Computed values

With DFT (PBE), we obtain for ZrTiO4 (I-4m2) (-1.5% uniaxial strain along [001]) a V/N of 13 Å³ per atom.

With PET-OMAD-S (machine-learned potential), we obtain for LaOPZn (P4/nmm) (-1% isotropic strain within the (100) plane) a V/N of 17 Å³ per atom.